r²SCAN run on PtAu2AgIn2 (R3m), at 1.5 GPa finished: lattice parameter a = 4.141 Å, c = 25.37 Å, crystal density = 12.25 g/cm3, nearest-neighbor distance averaged over all atoms = 2.738 Å, distance from gold to the closest atom in its first coordination shell = 2.715 Å, d_max from Au to its first coordination shell = 2.918 Å
r²SCAN run on orthorhombic AgTl2Sb (Amm2), at p = 2 GPa finished: lattice parameter a = 4.720 Å, lattice parameter b = 5.895 Å, c = 7.925 Å, crystal density = 9.614 g/cm3, nearest-neighbor distance averaged over all atoms = 2.860 Å, distance from antimony to the closest atom in its first coordination shell = 2.746 Å